Simulation summary

Calculations on substitutional P on the O site in low quartz (silica) (charge +1, spin 1, about C1 symmetry, nucleus: O with 2 Si at 1.61 to 1.62 Å, 3.25 Å from the atom with the most spin) with DD-PBE0 on HSE06 geometries (remark: the ground state is unsure) yield an a_iso(¹⁷O) of -5.46 MHz, an axial component of the ¹⁷O hyperfine tensor, (A∥ − A_iso)/2 of -1.32 MHz, a nuclear quadrupole coupling constant of ¹⁷O of -5.44 MHz and a Voronoi atomic spin population ρ of 0.024 electrons.